Computed values

crystal & space group & method & heat of formation [eV/atom] \\
\hline
Bi$_4$Sb$_2$Se$_3$ & P-3m1 & PET-MAD-S 1.6+D3(BJ) (machine-learned potential) & -0.2 \\